Calculations on SnPt4S3Se7 (P3m1) with HSE06+D3(BJ) yield a computed HOMO-LUMO gap of 0.135 eV and a computed largest eigenvalue gap in the neighborhood of the Fermi level of 0.559 eV. With HISS, we obtain for a (11-20)-oriented film of LiYbPb (film thickness ~10 Å) (remark: doubtful: this k-mesh is coarse for a metal) an electron work function of 3.6 eV. Calculations on Sc2ZrO (P63/mmc) with SevenNet-l3i5 (machine-learned potential) (remark: doubtful: it relaxed to a cell whose proportions differ from the given one's by over 8%) yield a formation energy per atom of -1.2 eV/atom. Calculations on trigonal Rb2LiAlF6 (P-3m1) with DFT (r2SCAN) yield a length of lattice vector a of 5.861 Å and a length of lattice vector c of 4.900 Å.